We ran SevenNet-l3i5 (machine-learned potential) on cubic CuPtAgAl [F-43m] (remark: without LO-TO splitting) and found that its maximum zone-center phonon frequency (no LO-TO splitting) is 214 cm⁻¹.

When Zr2InAlC [P4/mmm] is calculated with DFT-HSE06 (remark: doubtful: it includes the strain energy of another functional's geometry), the E_form is -0.42 eV atom⁻¹.

When orthorhombic ZrTa3Zn2 [Fmm2] is calculated with DFT-r2SCAN, the density of states within about 0.2 eV of the Fermi energy is 0.767 states/eV per atom, the direction-averaged Drude plasma frequency is 3.529 eV and the (ρλ)_avg over directions is 12.73 10⁻¹⁶ Ω m².

We ran rVV10 on monoclinic FeTaSe3 [P2_1/m] (remark: not the ground state) and found that its E_form is -0.53 eV atom⁻¹.